DFT results

orthorhombic PtTe2 (platinum telluride) [Pnnm, #58] by optB88-vdW (remark: without LO-TO splitting) -> top optical phonon 153 cm⁻¹
cubic Ca2AlTaO6 (calcium aluminum tantalum oxide) [Fm-3m, #225] by DFT (r2SCAN) (remark: without LO-TO splitting) -> top optical phonon 929 cm⁻¹
hexagonal RhAl3 intermetallic [P63/mmc, #194] by hybrid DFT (HSE06) (remark: without LO-TO splitting) -> top optical phonon 397 cm⁻¹
CsRb2Na3Sb2 [R-3m] by hybrid DFT (HSE06) (remark: without LO-TO splitting) -> top optical phonon 250 cm⁻¹
tetragonal Y4Au3Zn intermetallic [P4/mmm, #123] by PET-MAD-S 1.6 (machine-learned potential) (remark: without LO-TO splitting) -> top optical phonon 172 cm⁻¹
cubic NbIrPb intermetallic [F-43m, #216] by hybrid DFT (HSE06) (remark: without LO-TO splitting) -> top optical phonon 184 cm⁻¹
tetragonal CaZnSi (calcium zinc silicide) [P4/nmm, #129] by PET-OMAD-S (machine-learned potential) (remark: without LO-TO splitting) -> top optical phonon 279 cm⁻¹
tetragonal K2NaAuO (potassium sodium gold oxide) [P4/mmm, #123] by SOGGA11 (remark: without LO-TO splitting) -> top optical phonon 274 cm⁻¹